Formula	Symmetry	System	Method	Remark	Highest optical phonon frequency at Γ [1/cm]
Al₂BaO₄	No. 40	-	PBEsol	without LO-TO splitting	920
PbMg3SSe3	Pmm2	-	r2SCAN	without LO-TO splitting	313
Ga₂In₃P₃As₂	No. 44	+2% (001) biaxial strain	HSE06	without LO-TO splitting	339
TiSe₂	No. 136	-	PET-OMAD-S (machine-learned potential)	without LO-TO splitting	327
InBiO₃	No. 33	+2.4% (001) biaxial strain	r2SCAN+D4	without LO-TO splitting	581
AlBAs2	R3m	-	r2SCAN	without LO-TO splitting	666
PdV₅	No. 65	[001] axis strained uniaxially by -2.25%	MEAM (force field)	doubtful: it relaxed to a cell whose proportions differ from the given one's by over 8%; without LO-TO splitting	294
Zr3Sc3Ru2Au4	I4/mmm	-	r2SCAN	without LO-TO splitting	259
TlAsF₆	No. 166	at the lattice parameters of TlSbF₆	r2SCAN	without LO-TO splitting	662
Pt₂Nb	No. 191	pressurized to 12 GPa	PBEsol	without LO-TO splitting	209
Fe₇Mn	No. 225	-	MACE-MPA-0 (machine-learned potential)	without LO-TO splitting	158
NiPdTe₄	No. 10	[001], [010] shear strain component = +6.75%	HSE06+D3(BJ)	without LO-TO splitting	238
Ga6N2P3As	P3m1	+1% biaxial strain in the (0001) plane	MACE-MPA-0 (machine-learned potential)	without LO-TO splitting	507
WV₄C₄	No. 87	-	PBEsol	without LO-TO splitting	737
Ti₄PbO₉	No. 5	-	MACE-MPA-0 (machine-learned potential)	without LO-TO splitting	791
In5NAs3Sb	R3m	-	SevenNet-0 (machine-learned potential)	without LO-TO splitting	482
Rh₂Pd	No. 139	-	HSE06	without LO-TO splitting	224
GaRh₂Ti	No. 139	-	PET-OMat-S (machine-learned potential)	without LO-TO splitting	241
Sr2YSbO6	C2/m	-	PBEsol	without LO-TO splitting	742
GaInTe	No. 156	+2% axial strain along [0001] at fixed cross-section	PET-OMAD-S (machine-learned potential)	without LO-TO splitting	132
TaV2N3	R32	-	PBEsol	without LO-TO splitting	680
CsLuO2	P63/mmc	-	HSE06	without LO-TO splitting	485
Hf2Pt2ZnHg	C2/m	-0.8% biaxial strain in the (001) plane	PBEsol	without LO-TO splitting	202
MgZnS2	I-42d	+3% uniaxial strain along [110]	HISS	without LO-TO splitting	350
PdNiV₄	No. 65	+1.5% (001) biaxial strain	HSE06	without LO-TO splitting	314
SrMn2P2	P-3m1	-	PBEsol	without LO-TO splitting	388
wurtz-stannite CdAg₂SiS₄	-	[010], [100] shear strain component = +3.6%	HSE06	without LO-TO splitting	528
In₂BaSb	No. 99	-	HISS	without LO-TO splitting	138
RhInF₆	No. 148	-	r2SCAN	without LO-TO splitting	603
ZnHg₂Mg₂S₅	No. 160	biaxially strained by -2.25% in the (112̄0) plane, cell otherwise fixed	MACE-MPA-0 (machine-learned potential)	without LO-TO splitting	375
In₂Ni	No. 225	+1% (001) biaxial strain	PBEsol	without LO-TO splitting	177
K₃F₂Br	No. 71	[100] axis strained uniaxially by +3%	HSE06	without LO-TO splitting	217